Computed values

Compound & Space group & System & Theory & Formation energy with Fermi level at valence band top (charge +1) [eV] & Formation energy with Fermi level at valence band top (charge 0) [eV] & Formation energy with Fermi level at valence band top (charge -1) [eV] \\
\hline
Rb2PtCl6 & Fm-3m & S on Cl's site, in the growth that favours it most & r2SCAN+rVV10 with HSE06 band edges & 1.08 & 2.11 & 5.00 \\